DFT results

According to PBEsol, neutral v_C (next to 6 Nb) in rhombohedral Ti2WNb2C5 in R3m (supercell size: 40 atoms) has an electronic DOS in a window of about ±0.4 eV centered on the Fermi energy of 0.327 states/eV per atom.